Simulation summary

crystal; symmetry; functional; ωp [eV]; √⟨v_F²⟩ [×10⁵ m/s]; electrical resistivity times electron MFP [×10⁻¹⁶ Ω m²]; smallest principal plasma frequency [eV]; maximum plasma frequency [eV]; ρλ product along the best axis [×10⁻¹⁶ Ω m²]
TaV5Cr6; Cmmm, no. 65; r²SCAN; 5.03; 3.74; 8.23; 4.73; 5.57; 6.55
Ca2Mg3; P4/mmm, no. 123; r²SCAN; 4.90; 6.21; 14.4; 4.89; 4.90; 14.1